- Nb3SbO8F4 in Pmm2: PET-MAD-S 1.6 (machine-learned potential) lowest zone-center optical phonon frequency (negative if imaginary) -66.35 cm-1
- scandium bismuth oxide ScBiO₄ in Cmmm: GGA-PBEsol lowest zone-center optical phonon frequency (negative if imaginary) 92.77 cm-1, reflectivity at 589 nm 21.32 %, real refractive index (589 nm) 2.627, extinction coefficient k at 589 nm 0.447, real refractive index (193 nm) 2.183